## rhombohedral CaNi2Ga in R-3m, No. 166
rSCAN results
density of states within about 0.2 eV of the Fermi level: 0.603 states/eV per atom
mean Fermi velocity: 4.599 10⁵ m/s

## Pb3Ge7 in R3m
PBEsol results
density of states within about 0.2 eV of the Fermi level: 0.298 states/eV per atom